When Tl2AgVSe4 [Fddd] is calculated with r2SCAN+rVV10, the volume is 27.5 Å³/atom.
We ran r²SCAN on tetragonal Au6 Sn2 Sr1 [P4/mmm] and found that its mean Bader basin volume (Sr) is 20.6 Å³, its mean Bader basin volume (Au) is 21.8 Å³ and its mean Bader basin volume (Sn) is 23.6 Å³.
We ran r2SCAN+rVV10 on monoclinic Pb1 Rb2 S1 Te1 [P21/m] and found that its distance to the next valence band is 0.31 eV.
When orthorhombic In4 Pd1 Y1 [Cmcm] is calculated with r²SCAN, the permittivity at 633 nm (ε1) is -7.5 and the permittivity at 633 nm (ε2) is 31.
We ran r²SCAN on CoRhIr2 [I4/mmm] and found that its mean interband ε2 from 800 to 2500 nm is 81.
When orthorhombic Al2 Ga3 Hf1 [Cmmm] is calculated with r²SCAN, the resistivity times mean free path along worst axis is 16.0 ×10⁻¹⁶ Ω m².
We ran r2SCAN+U on triclinic Ag4 F7 Ni1 [P-1] and found that its elastic constant (C24) is -6.2 GPa, its elastic constant (C25) is 3.0 GPa, its elastic constant (C26) is -9.7 GPa, its elastic constant (C34) is -12.6 GPa, its elastic constant (C35) is 7.9 GPa and its elastic constant (C36) is -5.1 GPa.
When triclinic C8H10FeO4 [P-1] is calculated with r2SCAN+rVV10, the gap slope with pressure is -11.1 meV/GPa, the theoretical gap slope with log volume is 0.17 eV, the theoretical least direct gap slope with log volume is 0.17 eV, the log moment slope with log volume is 0.03 and the hydrostatic bulk modulus is 15.4 GPa.
We ran r²SCAN on rhombohedral Gd6 O12 Te1 [R-3] and found that its sizes of spin moments (with spin-orbit coupling, Gd) is 6.80 μB.
We ran r2SCAN+rVV10 on monoclinic Br6 Rb1 Tl5 [C2/m] and found that its elastic constant (C11) is 30.3 GPa, its elastic constant (C12) is 12.8 GPa, its elastic constant (C13) is 19.5 GPa, its elastic constant (C22) is 30.4 GPa, its elastic constant (C23) is 19.5 GPa and its elastic constant (C33) is 23.7 GPa.
We ran r²SCAN on monoclinic tricobalt tetrasulfide (Co3S4) [C2/m] and found that its Curie Weiss temperature is -304 K.
When tetragonal C1 Cr1 Sc2 Zn1 [P4/mmm] is calculated with r²SCAN, the nearest neighbours (Cr–C) is 1.94 Å, the nearest neighbours (Sc–C) is 2.28 Å and the nearest neighbours (Sc–Zn) is 2.99 Å.